Calculated properties

Dy4NiAl (F-43m, no. 216) by r²SCAN → compression modulus 63 GPa
Fe4Ni15Rh (P4/mmm) by r²SCAN → calculated density 9.12 g cm⁻³, formation energy ΔEcp relative to the most competing phases 12 meV per atom, E_coh 4.79 eV per atom, Fermi-level density of states 0.77 per eV per atom
LiV2N3 (P6_3/mcm, no. 193) by r²SCAN → compression modulus 247 GPa
K6MgH8 (Fm-3m, no. 225) by HSE06 → calculated lowest direct bandgap 3.70 eV
Ti8C3N2 (R-3m, no. 166), (01-12) surface plane by r²SCAN → γ_surf 2.00 J m-2
Al3Si2P3 (R3m, no. 160) by r²SCAN → calculated density 2.32 g cm⁻³, formation energy ΔEcp relative to the most competing phases 166 meV per atom, E_coh 4.18 eV per atom
SbO(PO4) (C2/c) by r²SCAN → calculated density 4.43 g cm⁻³, formation energy ΔEcp relative to the most competing phases -105 meV per atom, E_coh 4.82 eV per atom
Cu2Sb-type manganese aluminum germanide (P4/nmm, no. 129), (110) surface plane by r²SCAN → γ_surf 1.27 J m-2